According to PBE, tetragonal YCr2Si2 (#139) has an average volume per atom of 16.3 Å3/atom.

According to PBE, cubic LiTl2GaF6 (#225) has a magnetic moment per atom of 0.00 μB/atom.

At the r2SCAN+rVV10 level, NbSiCl8 (Immm) shows a ρ of 2.61 g/cm3, a formation energy with respect to competing phases of 8 meV atom⁻¹ and a cohesive energy of 3.76 eV per atom.

At the BEEF-vdW against the same mixture level, Pt2AgAu (R-3m) (compare: mixture) shows a ΔE vs. competing-phase mixture (BEEF-vdW) of 22 meV atom⁻¹.

At the r2SCAN+rVV10 level, orthorhombic KLaOs4P4 (#65) shows an average volume per atom of 18.4 Å3/atom.

According to r2SCAN+U, triclinic V3SiO6 (#2) has a computed smallest direct gap of 0.81 eV.

At the r2SCAN+rVV10 level, tetragonal Mn2PCl (#99) shows an average volume per atom of 20.2 Å3/atom.

According to LAK, hexagonal LiBaP (#187) has a magnetic moment per atom of 0.00 μB/atom.

According to r2SCAN, orthorhombic ReNiOs (#40) has an average volume per atom of 13.0 Å3/atom.

According to the learned potential PET-MAD (on structures that it relaxed and DFT didn't), tetragonal NaInF4 (#141) (ion: F, by: vacancy) has an Em for F vacancy migration (ML potential) of 0.03 eV and a F vacancy migration barrier for 3D diffusion (machine-learning potential) of 0.11 eV.

At the PBE level, rhombohedral Ba2Be2Al2O7 (#166) shows a ρ of 3.60 g/cm3, a formation energy with respect to competing phases of 48 meV atom⁻¹ and a cohesive energy of 5.90 eV per atom.

At the r2SCAN+U level, monoclinic MnCr2O6 (#4) shows a formation energy of -1.99 eV per atom.

According to the learned potential PET-MAD, at its own relaxed structure and not DFT's, BaBe4O5 (P-1) has a V (MLIP-relaxed) of 11.11 Å3/atom, a formation energy after relaxation with a machine-learned potential only of -2.862 eV per atom and an energy relative to competing phases after MLIP-only relaxation of 101 meV atom⁻¹.

At the PBE level, KSrCoH6 (F-43m) shows a computed E_gap of 1.85 eV.

According to r2SCAN, Ba2SrNb2O8 (R-3m) has a ρ of 5.08 g/cm3, a formation energy with respect to competing phases of 65 meV atom⁻¹ and a cohesive energy of 6.33 eV per atom.

At the r2SCAN level, tetragonal MnRhPd (#107) shows a highest magnetic moment on any atom of 3.81 μ_B, a saturation magnetization of 0.00 T, a magnitude of the spin polarization at the Fermi level of 0.0 % and an E(lowest non-FM order) − E(FM) of -212 meV per magnetic atom.

According to r2SCAN, tetragonal Pt2CuZn (#123) has a formation energy of -0.41 eV per atom.

Experiment gives (Br2)(NH3)2 (solid) a formation enthalpy of -64.8 kcal/mol (298 K). At the vdW-DF2 level, rhombohedral (Br2)(NH3)2 (#166) shows a formation energy of -0.21 eV per atom.

At the r2SCAN+rVV10 level, monoclinic RbCrCl3 (#15) shows a computed E_gap of 1.07 eV.

According to PBEsol, trigonal LuCuTe2 (#156) (compare: mixture) has a V_PBEsol of 26.28 Å3/atom and a formation energy calculated with the PBEsol functional of -0.789 eV per atom.

At the r2SCAN level, trigonal CsVMo2O8 (#164) shows a formation energy of -2.31 eV per atom.

According to HSE06, ThSiO4 (I41/amd) has a computed E_gap of 6.94 eV.

At the r2SCAN+rVV10 level, orthorhombic Mn2RhSe4 (#74) shows a computed E_gap of 0.00 eV.

According to r2SCAN+U, monoclinic CuVF8 (#12) has an average volume per atom of 14.1 Å3/atom.

According to HSE06, tetragonal Ac4Ni3O9 (#107) has a computed E_gap of 1.40 eV.

According to PBE, monoclinic GdS2 (#14) has a magnetic moment per atom of 0.00 μB/atom.

At the PBE level, hexagonal Sc3Ni3AsP2 (#189) shows a ρ of 5.68 g/cm3, a formation energy with respect to competing phases of 33 meV atom⁻¹, a cohesive energy of 5.18 eV per atom and a D(EF) of 0.29 per eV per atom.

At the r2SCAN level, cubic MgNb2N4 (#227) shows a ρ of 5.19 g/cm3, a formation energy with respect to competing phases of 42 meV atom⁻¹ and a cohesive energy of 5.92 eV per atom.

At the r2SCAN level, cubic Cs2BiGaBr6 (#225) shows an average volume per atom of 38.5 Å3/atom.

According to r2SCAN, tetragonal YPt2Be2 (#139) has an average volume per atom of 15.5 Å3/atom.

Experimentally, Al2O3(H2O)3 (P21/c) has a formation enthalpy of -618.2 kcal/mol (298 K). At the r2SCAN+D4 level, triclinic Al(OH)3 (#1) shows a formation energy of -1.90 eV per atom.

According to HSE06, trigonal Li2ZrN2 (#164) has a computed smallest direct gap of 3.59 eV, a ρ of 4.42 g/cm3 and a formation energy with respect to competing phases of -115 meV atom⁻¹.